Formula  Case  Functional  Remark  Core-level Hf 4f7/2 binding-energy shift (relative to the substrate's own line) [eV]
amorphous HfO2 with 6.7 F per nm²  surface Hf atom (bonded to 3 O and 3 F, and to O of the adsorbate; 2.7 Å below the adsorbate-free surface's top heavy atom) beside intact adsorbed MoO2Cl2, coverage 0.84 per nm²  HSE06 ΔSCF on r²SCAN+rVV10 geometries  its lab check passed, but had no case like this; one small patch, and a learned potential made the glass; the surface is metastable, as it has a lower form; at best metastable, as a reacted form is lower; less sure for a transition metal in a compound  0.76